Computed values

Formula	Space group	Method	Remark	me* [m₀]
ZnAlInO4	Imma	PBEsol	-	0.25
As3Be4Cs	P4/mmm	TPSS	-	0.36
Al4Ca2S7Se	Pm	TPSS	doubtful	0.69
K4Na2PAs	P-6m2	PBEsol	-	0.11
AgCuSe4SiZn	I-4	PBEsol	-	0.08
Ca2PbSn3Te6	C2	LDA	doubtful	0.12
Au2Bi2Cs3Rb	Pm	PBEsol+D3(BJ)	doubtful: it relaxed to a cell whose proportions differ from the given one's by over 8%	0.35
InAl2As2P	Pm	r²SCAN	doubtful	0.33
SrBe2P2	I4/mmm	r²SCAN	-	0.60
I6Na2Te	P-31m	rVV10	doubtful: two programs disagree under rVV10	0.60
Ba2Cl6Sr	P-62m	r²SCAN	-	0.59
LaBiO2I2	P4mm	rVV10	-	0.22
Ca4Zn3HgAs4	P1	PBEsol	-	0.31
AsBe2P3Sn2	C2	LDA	-	0.32
LuAuTe2	R-3m	BLYP	-	0.20
CaO4Se	I4_1/amd	r²SCAN+rVV10	-	0.54